DFT results

Q: What does r2SCAN give for the (131) face of ThCoGe2 [Cmcm]?
A: The r2SCAN E_ads(CH4, molecular) is -0.24 eV.

Task: estimate the r2SCAN+rVV10 result for Ag2Al2HTe4 [I222] (no spin).
Answer: calculated electronic band gap 0.00 eV

Task: estimate the r2SCAN+U result for Na2V(PO4)2 [P-3].
Answer: calculated min. direct gap 1.25 eV

Q: What does r2SCAN give for CaYMgTaO6 [Pc]?
A: The formation energy is -3.43 eV/atom.

Q: What does r2SCAN give for scheelite-type europium(II) tungstate?
A: The site magnetic moment (max.) is 6.66 μB, the saturation magnetisation μ_0M_s is 0.96 T and the FM stabilisation energy against the most favourable competing order is 5 meV per magnetic atom.

Task: estimate the PBEsol result for In7HfV7O28(CO4) [Cm].
Answer: B0 84 GPa

Task: estimate the G0W0@r2SCAN result for RbScW2O8 (rubidium scandium double tungstate) [P2/c].
Answer: calculated G₀W₀ quasiparticle band gap 5.34 eV

Task: estimate the r2SCAN result for RbMgSb [P4/nmm].
Answer: B0 23 GPa

Q: What does r2SCAN give for the (001) face of TlCaPb2SnV3O12 [P-1]?
A: The γ_surf is 0.34 J/m2.

Q: What does r2SCAN give for CaLa2S4 (calcium lanthanum sulphide) [I-42d]?
A: The cell volume per atom is 23.6 Å3/atom.

Task: estimate the PBEsol result for the (001) face of LaTi3VN5 [Pmmn].
Answer: work function Φ 1.70 eV

Task: estimate the r2SCAN+rVV10 result for Cu2HgAl2Te5 [C2221].
Answer: cell volume per atom 28.5 Å3/atom

Q: What does PBEsol give for Sc8HfB12N2F [R3m]?
A: The cell volume per atom is 10.4 Å3/atom.

Q: What does r2SCAN give for Sc3Ir [Cmcm]?
A: The magnetic moment per atom is 0.00 Bohr magnetons per atom.

Q: What does r2SCAN+rVV10 give for Cu2MgGeSe4 [Pmn21]?
A: The B0 is 65 GPa.

Task: estimate the r2SCAN result for K3SrCaY3Mn4O16 [Cm].
Answer: B0 116 GPa

Task: estimate the r2SCAN result for the (1-10) surface of NaSr3SiS3 [P-1].
Answer: γ_surf 0.40 J/m2

Task: estimate the HSE06 result for double perovskite barium holmium tantalate.
Answer: cell volume per atom 15.0 Å3/atom

Q: What does r2SCAN give for RbMo26Bi4 [P4/mmm]?
A: The Wulff-shape surface energy Σγ_hkl A_hkl/ΣA_hkl is 0.62 J/m2, the Wulff area fraction of the main facet family is 79 %, the flatness of the equilibrium crystal shape is 6.94, the elongation of the equilibrium crystal shape is 1, the equilibrium morphology sphericity is 0.52 and the E_f of a 5 nm nanoparticle is 0.207 eV/atom.

Q: What does HSE06 give for SrCu7Mn4AlGe3Se16 [P1]?
A: The calculated min. direct gap is 1.38 eV, the D_calc is 4.95 g/cm3 and the formation energy ΔEcp relative to the most competing phases is 45 meV per atom.

Q: What does r2SCAN give for NbGa7Sb8 [F-43m]?
A: The B0 is 53 GPa.

Q: What does r2SCAN give for FeGaAl [I4mm]?
A: The formation energy is -0.12 eV/atom.

Q: What does r2SCAN give for Ba3WN4 [Pbca]?
A: The magnetic moment per atom is 0.00 Bohr magnetons per atom.

Task: estimate the r2SCAN+rVV10 result for NbTe2I2 [P-1].
Answer: shear modulus 13 GPa and E 33 GPa

Q: What does r2SCAN give for AlSi2C2N [P3m1]?
A: The D_calc is 3.24 g/cm3, the formation energy ΔEcp relative to the most competing phases is 31 meV per atom and the E_coh per atom is 6.20 eV/atom.

Q: What does r2SCAN, of the electrons alone, at long wavelengths give for AcInO3 [Pnma]?
A: The linear birefringence is 0.018 and the real part of the refractive index is 2.095.

Q: What does r2SCAN give for Pd5Au2Hg2Sb [Cmmm]?
A: The shear modulus is 18 GPa and the E is 51 GPa.

Q: What does a learned potential, on a structure that the potential relaxed and DFT didn't give for Ti2TaHg2N2 [P-3m1]?
A: The mean atomic volume of the structure optimised with a machine-learned potential and not with DFT is 14.26 Å3/atom, the ΔEf with both energy and relaxation from an ML potential instead of DFT is -1.002 eV/atom and the energy relative to competing phases from a machine-learning potential, on a geometry optimized with the potential but not with DFT is 42 meV per atom.

Q: What does r2SCAN give for Li12Ag36Po5Te2 [P-3]?
A: The cell volume per atom is 20.9 Å3/atom.

Task: estimate the r2SCAN result for the (100) surface of MoRhSi2 [P21] (slab: large).
Answer: r²SCAN adsorption energy of H2O -0.55 eV, r²SCAN adsorption energy of NH3 -0.94 eV and r²SCAN relative adsorption energy ΔΔE_ads(H2O − NH3) 0.39 eV

Q: What does r2SCAN+rVV10 give for Se2S7 [P3121]?
A: The shear modulus is 4 GPa and the E is 11 GPa.

Task: estimate the r2SCAN+rVV10 result for BaLu2Hf4S12 [Cmcm].
Answer: cell volume per atom 25.1 Å3/atom